Crystal  Symmetry  Case  Theory  Remark  Result
cubic ZrN (zirconium mononitride)  Fm3̄m, No. 225  suspended (110)-oriented film, 1.78 nm in thickness,, 11-layer slab  PBEsol on rescaled r2SCAN geometries  -  largest atomic magnetic moment 0.15 μB; lowest atomic magnetic moment (negative if opposed to the largest) -0.01 μB; net sum of the atomic magnetic moments (per 22-atom cell) 0.27 μB
cubic C (carbon)  Fd3̄m, No. 227  decohesion at a (111) layer of interstitial lithium atoms, Γ_Li = 4.56 nm⁻² (1 per 4 primitive 2D cells), cell charge q = 0, cleaved between atomic planes spaced by 1.54 Å  r2SCAN meta-GGA  -  largest atomic magnetic moment (rigidly separated, far apart) 0.55 μB
cubic TaN (tantalum mononitride)  Fm3̄m, No. 225  freestanding [110]-oriented nanowire, 1.02 nm in diameter,, 24-atom Ta₁₂N₁₂ repeat unit  r2SCAN meta-GGA  magnetic here, unlike the bulk, perhaps spuriously; another spin state competes  largest atomic magnetic moment 0.43 μB; lowest atomic magnetic moment (negative if opposed to the largest) -0.06 μB; net sum of the atomic magnetic moments (per 24-atom cell) 0.75 μB
hexagonal MoP (molybdenum monophosphide)  P6̄m2, No. 187  suspended (112̄0)-oriented film, 0.65 nm in thickness,, 4 layers of atoms, upper face decorated with ordered nitrogen adatoms at an areal density of 5.6 nm⁻²  RPBE on rescaled r2SCAN geometries  functionals differ widely on its moments  largest atomic magnetic moment 0.20 μB; lowest atomic magnetic moment (negative if opposed to the largest) -0.03 μB; net sum of the atomic magnetic moments (per 9-atom cell) 0.21 μB
ScAl  Pm-3m  free-standing 1.36 nm diameter [110] nanowire, 36 atoms per repeat, as Al18Sc18  PBEsol on rescaled r2SCAN geometries  functionals differ widely on its moments  largest atomic magnetic moment 0.14 μB; lowest atomic magnetic moment (negative if opposed to the largest) -0.01 μB; net sum of the atomic magnetic moments (per 36-atom cell) 0.27 μB
cubic NbC (niobium(IV) carbide)  Fm3̄m, No. 225  decohesion between adjacent (111) planes, cleavage between adjacent C and Nb planes spaced 1.29 Å apart  r2SCAN meta-GGA  r2SCAN probably overstates the clean faces' magnetism  largest atomic magnetic moment (at a rigid opening of 2.6 Å) 0.34 μB; largest atomic magnetic moment (at a rigid opening of 3.6 Å) 0.36 μB; largest atomic magnetic moment (rigidly separated, far apart) 0.37 μB
cubic BP (boron monophosphide)  F4̄3m, No. 216  decohesion between adjacent (111) planes, cleavage between adjacent B and P planes spaced 1.96 Å apart  r2SCAN meta-GGA  -  largest atomic magnetic moment (at a rigid opening of 1.4 Å) 0.15 μB; largest atomic magnetic moment (at a rigid opening of 1.9 Å) 0.25 μB; largest atomic magnetic moment (at a rigid opening of 2.6 Å) 0.30 μB; largest atomic magnetic moment (at a rigid opening of 3.6 Å) 0.32 μB